Computed values

## In2Co3O8 [C2/m, No. 12], neutral indium vacancy defect, 26-site supercell, all Δμ = 0 relative to the elemental phases
DFT (r2SCAN) results
energy of formation: 6.05 eV

## silver sulfide (100) surface [P212121, No. 19], film 8.8 angstroms in thickness
DFT (r2SCAN) results
⟨d_NN⟩: 2.426 angstrom
distance between the top and bottom atomic planes of the slab: 8.246 angstrom
shortest interatomic distance: 2.380 angstrom